We ran PBE on TiRhAl2 in P4/mmm and found that its formation energy per atom is -0.64 eV per atom.
When CuRuMo₂ in P4mm is calculated with PBEsol, the formation energy per atom is 0.22 eV per atom.
We ran rev-vdW-DF2 on BiTlTe₂ in R-3m and found that its formation energy per atom is -0.31 eV per atom.
When ScGaAlN3 in I4mm is calculated with SCAN, the formation energy per atom is -1.21 eV per atom.
We ran PET-OMat-S (machine-learned potential) on MoNbTiC₂ in R3m and found that its formation energy per atom is -0.53 eV per atom.
When Al₅CuTa₂ in P4/mmm is calculated with PET-OMAD-S (machine-learned potential), the formation energy per atom is -0.22 eV per atom.
We ran vdW-DF on Ag₃CuI₄ in P-43m and found that its formation energy per atom is -0.48 eV per atom.
When TlAgI₂ in I4/mcm is calculated with LDA (remark: doubtful: it includes the strain energy of another functional's geometry), the formation energy per atom is -0.58 eV per atom.
We ran rVV10 on NbTa₂N₃ in P-6 and found that its formation energy per atom is -1.21 eV per atom.
As measured, LiF (Fm-3m) has a formation enthalpy of -145.7 kcal/mol, or -3.159 eV/atom (298 K). When LiF in Fm-3m is calculated with LAK, the formation energy per atom is -3.26 eV per atom.
When NiCoSi₄ in R-3m is calculated with PBEsol, the formation energy per atom is -0.56 eV per atom.
When CuNb in P6₃/mmc is calculated with MACE-MPA-0 (machine-learned potential), the formation energy per atom is 0.60 eV per atom.